Computed values

Q: What does GFN1-xTB (tight binding) give for S3Se4TeW4 [Cm] (+1.6% uniaxial strain along [010], other dimensions held) (remark: doubtful)?
A: The CBM effective mass is 0.70 m₀.